DFT results

r2SCAN+rVV10 gives Li4AgI5 (Pna21) a heat of formation of -1.14 eV/atom.

r2SCAN predicts that Ni3Se4S2 (Pnnm) has an elastic shear modulus of 52 GPa and an elastic modulus of 129 GPa.

r2SCAN gives Ag7PSe6 argyrodite a heat of formation of -0.17 eV/atom.

vdW-DF-cx predicts that Bi26ThSe19S3 (R3) has a volume per atom of 29.6 Å3/atom.

DD-r2SCANH with spin-orbit coupling gives InS (C2/m) a difference between the lowest direct and fundamental band gaps (E_dir − E_g) in DD-r2SCANH of 0.00 eV.

HSEsol predicts that Ba4Ga2HfTeO12 (R-3m) has a volumetric mass density of 7.57 g/cm³ and a formation energy ΔE_cp relative to the most competing phases of 18 meV per atom.

r2SCAN+rVV10 gives Zr4P2Te3 (P-3m1) an exfoliation energy per unit area of 23.1 meV/Å^2 and a non-dispersion part of the exfoliation energy of 4.8 meV/Å^2.

r2SCAN gives TmNb3MoS8 (P63/mmc) a compression modulus of 83 GPa.

r2SCAN gives GaAlP2 (Pna21) a magnetic moment per atom of 0.00 μB/atom.

r2SCAN+rVV10 gives Ca4Th3Sn2As8 (R-3m) a compression modulus of 60 GPa.

r2SCAN+D4 gives AlTiTe3Cl (Pm) a compression modulus of 15 GPa.

the study of a molecule's splitting in DFT (r2SCAN, on a path from the gas that only a learned potential relaxed) gives Re3GeAs6(211) (I4/mmm) (remark: on (211)) a r²SCAN barrier height E_b for dissociative chemisorption of gaseous H2 of 0 eV.

r2SCAN+rVV10 predicts that Cs2Te2 (Cmce) has a heat of formation of -1.04 eV/atom.

r2SCAN predicts that MgPd2Ga(110) (Fm-3m) has a surface energy of 1.12 J m⁻².

r2SCAN gives the (001) surface of In2Ga4Si3O15 (P21/m) a surface energy of 0.58 J m⁻².

r2SCAN predicts that MgNbIrZn (F-43m) has a magnetic moment per atom of 0.00 μB/atom.

r2SCAN predicts that W7Mo(110) (Im-3m) has a ΔE_ads of undissociated H2O at the r²SCAN level of -0.62 eV.

derived from r2SCAN, and from the RPA on the lowest face (on RPBE's orbitals, with r2SCAN's relaxation) gives MgAuGa (F-43m) a Rice–Thomson ratio μb/γ (b = atomic spacing, γ = RPA surface energy) of 6.3.

r2SCAN+rVV10 gives Mg9CdZn10O20(001) (Pm) an ionization potential (semilocal DFT) of 6.62 eV and an electron affinity at the semilocal level of 4.37 eV.

r2SCAN+U predicts that CuVWO6 (R3) has a volumetric mass density of 6.48 g/cm³ and a formation energy ΔE_cp relative to the most competing phases of 87 meV per atom.

r2SCAN gives V5S8(010) (C2/m) a surface energy of 0.67 J m⁻².

a fit to the RPA's screening (on r2SCAN's bands) gives Sr3MgCdAs2Se2 (P63mc) a screening parameter μ of 1.18 Å⁻¹.

r2SCAN gives the (120) surface of W31N48 (Amm2) a surface energy of 2.07 J m⁻².

r2SCAN predicts that NiP(11-21) (P63/mmc) (no spin) has a vacuum work function of 5.03 eV.